Calculated properties

Compound	System	Functional	Remark	Result
amorphous Ga-Zn oxide (Ga:Zn = 1:2)	Zn atom (with a share of the trapped electrons; neighbours O at 2.00, 2.18 and 2.19 Å; nearest metal Ga at 2.52 Å; 1.5 Å from the defect) at an O vacancy (charge 0; the missing O was bonded to 2 Ga and 1 Zn; nearest metals Zn at 1.5 Å, Ga at 1.9 Å, Ga at 2.4 Å, Zn at 3.2 Å and Zn at 3.4 Å)	HSE06 on r2SCAN geometries	such values missed their lab check; a learned potential made the glass	nuclear quadrupole coupling constant C_Q of ⁶⁷Zn -29.5 MHz; EFG tensor asymmetry 0.10
a-GaZnO (Ga:Zn = 1:1)	Zn atom (bonded to 4 O; 3.68 Å from the defect) at an O vacancy (charge +2; the missing O was bonded to 2 Ga and 1 Zn; nearest metals Ga at 1.8 Å, Zn at 2.5 Å, Ga at 2.6 Å, Ga at 2.7 Å and Ga at 3.4 Å)	r²SCAN	such values missed their lab check; a learned potential made the glass; includes a lasting rearrangement of the glass	nuclear quadrupole coupling constant C_Q of ⁶⁷Zn -14.3 MHz; EFG tensor asymmetry 0.64
amorphous 2:1:3 indium-gallium-zinc oxide	Zn atom (bonded to 4 O; to 5 O without the defect; 3.76 Å from the defect) at interstitial H (charge -1; as H on metal; nearest metals Zn at 1.6 Å, Zn at 1.7 Å, Zn at 2.8 Å, Zn at 2.8 Å and Ga at 3.0 Å)	HSE06 on r2SCAN geometries	such values missed their lab check; a learned potential made the glass; usually not the lowest form at this charge	nuclear quadrupole coupling constant C_Q of ⁶⁷Zn -34.6 MHz
amorphous In-Zn oxide (In:Zn = 1:5)	Zn atom (bonded to 4 O; 3.90 Å from the defect) at interstitial H (charge -1; as a hydroxyl; nearest metals Zn at 2.4 Å, Zn at 2.4 Å, Zn at 2.7 Å, Zn at 2.7 Å and Zn at 3.0 Å)	r²SCAN	such values missed their lab check; a learned potential made the glass; it may ionize in a larger cell; metals trap two of the electrons, and in HSE06 such forms are almost never as stable as charge +1; includes a lasting rearrangement of the glass	nuclear quadrupole coupling constant C_Q of ⁶⁷Zn 19.5 MHz; EFG tensor asymmetry 0.32
a-InZnO (In:Zn = 1:2)	Zn atom (bonded to 4 O at 1.90 to 2.03 Å), defect-free quenched configuration #6	r²SCAN	such values missed their lab check; a learned potential made the glass	nuclear quadrupole coupling constant C_Q of ⁶⁷Zn 19.9 MHz; EFG tensor asymmetry 0.36
amorphous Ga-Zn oxide (Ga:Zn = 1:5)	Zn atom (bonded to 5 O; to 4 O without the defect; 2.95 Å from the defect) at an O vacancy holding two H (charge +2; as one H on metal and a hydroxyl; the missing O was bonded to 1 Ga and 3 Zn; nearest metals Ga at 1.7 Å, Zn at 2.1 Å, Zn at 2.1 Å, Zn at 2.3 Å and Zn at 3.4 Å)	LAK on r2SCAN geometries	such values missed their lab check; a learned potential made the glass	nuclear quadrupole coupling constant C_Q of ⁶⁷Zn 23.0 MHz
amorphous 1:3:6 indium-gallium-zinc oxide	Zn atom (neighbours O at 1.89, 2.00 and 2.02 Å; H at 1.65 Å; nearest metal Zn at 2.90 Å; 1.65 Å from the defect) at an O vacancy holding one H (charge +1; as H on metal; the missing O was bonded to 1 In, 1 Ga and 2 Zn; nearest metals Zn at 1.9 Å, Zn at 2.0 Å, Ga at 2.4 Å, In at 2.4 Å and Zn at 2.9 Å)	LAK on r2SCAN geometries	such values missed their lab check; a learned potential made the glass	nuclear quadrupole coupling constant C_Q of ⁶⁷Zn 18.1 MHz; EFG tensor asymmetry 0.74